Sc-Hf-Pt compound Sc₄HfPt₅ in P4/mmm / DFT-r2SCAN / plasma frequency: 6.27 eV / rms Fermi velocity: 6.43 ×10⁵ m/s / resistivity times mean free path: 8.63 ×10⁻¹⁶ Ω m² / lowest plasma frequency: 5.47 eV / highest plasma frequency: 6.63 eV / resistivity times mean free path along best axis: 7.78 ×10⁻¹⁶ Ω m²